First-principles data

We ran r2SCAN on Ba2NiRh3Sn4 (P-4m2) and found that its barium 5p occupation number per atom is 6.0, its occupied Ba 5p band center relative to the Fermi level is -13.31 eV, its nickel 3d occupation number per atom is 9.0, its occupied Ni 3d band center relative to the Fermi level is -1.52 eV, its rhodium 4d occupation number per atom is 8.6 and its occupied Rh 4d band center relative to the Fermi level is -2.14 eV.
We ran r2SCAN on 155Gd Mössbauer spectroscopy of GdCdGa (P-62m, no. 189) and found that its δ(Gd) relative to the SmPd3 source is 0.46 mm/s and its ηQ(Gd) is 0.78.
When Pd6Cu2Sb (C2/m, no. 12) is calculated with r2SCAN, the resistivity × MFP, worst axis is 14.3 ×10⁻¹⁶ Ω m².
When LaNiRhGaSb (P4/nmm, no. 129) is calculated with r2SCAN, the reflection dip wavelength λ_dip is 480 nm and the dip reflectivity R_dip is 42 %.